{"formula": "interstitial oxygen near the Si2N2O/Si(001) heterointerface", "case": "1.8 Å into Si from interface 2, 2 Si bonds at q = 0, 2 Si bonds at q = -2", "xc": "DFT (r2SCAN)", "remark": "one site in one model; shallow levels aren't counted", "stable charge state throughout the Si band gap [e]": 0.00}
{"formula": "Ti on Si's site near the interface of SiO2 on Si(001) (model 3)", "case": "a-SiO2 side, 1.6 Å from interface 2, site with 4 O nearest neighbors", "xc": "hybrid DFT (HSE06)", "remark": "one site in one model; shallow levels aren't counted", "stable charge state throughout the Si band gap [e]": 0.00}